[PET-OMAD-S (machine-learned potential)] HfTiS4 in Pc: lowest q = 0 optical phonon frequency ν_opt (minus sign if imaginary) = 67.41 cm⁻¹
[r2SCAN meta-GGA] HfVTe4 in P2/m, sheet, 1 layer: electronic density of states near the Fermi level (within about 0.2 eV) = 0.391 states/eV per atom, spin polarisation of the electronic states near the Fermi level = 52.22 %, largest on-site spin moment = 1.763 Bohr magnetons
[DFT-LDA] ordered NbS0.75SeTe0.25 in Cm: E_form = -0.99 eV atom⁻¹
[DFT (PBE)] iridium cobalt silicide (IrCoSi2) in Pmc2_1: E_form = -0.62 eV atom⁻¹
[r2SCAN meta-GGA] ordered Ga0.5Al0.5P0.875As0.125 in P3m1: calculated largest spacing between adjacent energy levels near the Fermi level = 1.497 eV, calculated ε(lowest unoccupied) − ε(highest occupied) = 1.497 eV
[PET-OMAD-S (machine-learned potential)] Ga2B4N3P3 in Cm: E_form = -0.19 eV atom⁻¹
[PBE+D3(BJ)] ordered W0.5Mo0.5S1.5Te0.5 in Pmn2_1, freestanding sheet, 1 layer (remark: doubtful): ionization energy = 5.90 eV
[r2SCAN+rVV10] Hf2Zr2N3 in R3m: electronic density of states near the Fermi level (within about 0.2 eV) = 0.618 states/eV per atom
[SCAN] Sb2S3, sheet: conduction band minimum below the vacuum level = 4.27 eV
[rev-vdW-DF2] TaSSe in P2_1/m, freestanding sheet, 2 layers: vacuum work function = 5.05 eV
[DFT (PBEsol)] rutile TiO2 in P42/mnm, Ta substituting for Ti, under -1% of biaxial strain in the (001) plane, 25% Ta (remark: doubtful: the moment doesn't fit the electron count, so bands are partly filled on this k-mesh): calculated largest spacing between adjacent energy levels near the Fermi level = 2.223 eV, calculated ε(lowest unoccupied) − ε(highest occupied) = 0.000 eV; vs measured: undoped TiO2 (rutile, P42/mnm): band gap 3.0 eV (direct)
[r2SCAN meta-GGA] PdSe in P63/mmc, (11-20) surface, 7.6 Å film: electronic density of states near the Fermi level (within about 0.4 eV) = 0.549 states/eV per atom
[DFT (PBE)] NaBiF4 in R-3m, (11-20) surface, 8.0 Å film: calculated direct gap E_g,dir = 4.330 eV
[HSE06@PBE] tantalum oxide (Ta2O5) in Cmmm, (100) slab, 9.7 Å film: conduction band minimum below the vacuum level = 3.23 eV; vs measured: Ta2O5 (phase not stated): electron affinity 3.2 eV
[DFT (PBE)] Co3Pd in Imm2, (100) surface, 5.1 Å film: magnetic moment per atom = 1.47 μB per atom
[r2SCAN meta-GGA] tantalum niobium silicide (Ta2NbSi6) in C222: electronic density of states near the Fermi level (within about 0.4 eV) = 0.291 states/eV per atom
[DFT (PBE)] CaZn2Sb2 in P-3m1, (11-20) surface, 8.8 Å film: conduction band minimum below the vacuum level = 3.22 eV
[DFT-LDA] TiMoS2Se2 in P3m1, neutral Va_S (next to 3 Ti), 24-atom cell, from the pure elements (remark: doubtful: it includes the strain energy of another functional's geometry): E_f = 2.09 eV
[DFT (PBEsol)] gallium tantalum oxide (GaTaO4) in I4_1/amd, (110) slab, 4.5 Å film: conduction band minimum below the vacuum level = 5.48 eV
[WC] Cu in Fm-3m, (110) surface, 8.8 Å film (remark: doubtful: it includes the strain energy of another functional's geometry): E_surf = 1.84 J/m2; vs measured: Cu (Fm-3m): mean surface energy 1.67 J/m² (near melting point)
[DFT-LDA] (11-20)-oriented NbWCN surface in P3m1, 4.4 Å film: electronic density of states near the Fermi level (within about 0.2 eV) = 0.803 states/eV per atom
[DFT (PBEsol)] SnSi2 in P3m1: V/N = 24.5 Å³/atom
[DFT (PBEsol)] TiTa2NbCo8 in P3m1: E_form = -0.26 eV atom⁻¹
[r2SCAN meta-GGA] (110)-oriented Cd3SeS2 surface in Cmc2_1, 12.6 Å film: conduction band minimum below the vacuum level = 4.30 eV